DFT results

PET-OMat-S+D3(BJ) (machine-learned potential) run on Cd3ZnS4 in P3m1, neutral Zn interstitial, under -2.4% of biaxial strain in the (0001) plane (on the ordered crystal's own axes), 32-atom cell, from the pure elements finished: formation enthalpy = 2.30 eV